Zn₂Au₃Pd₃Ca₈ (space group Fmm2) by r2SCAN → E_f -0.67 eV atom⁻¹
CaPt2 (space group P63/mmc), (10-10) surface, 4.6 Å film by r2SCAN → work function φ 3.29 eV